r²SCAN+rVV10 gives Hf/C co-substituted wurtzite AlN (2.08% of cation sites Hf, 2.08% of anion sites C) (0 GPa, one Al47HfCN47 quasirandom supercell, spatially uniform +P to −P switching through P6_3/mmc) a mean anion travel with respect to the cation sublattice of 1.158 Å and a path-averaged effective charge of an anion of -2.99 e.

r²SCAN+rVV10 predicts that Ca-substituted wurtzite ZnO (8.33% cation-site substitution) (-2% biaxially strained (0001) film, disorder represented by a single Zn44Ca4O48 SQS, concerted polarization flip through the flat-layered hexagonal structure) has a mean anion travel with respect to the cation sublattice of 1.366 Å and a path-averaged effective charge of an anion of -1.95 e.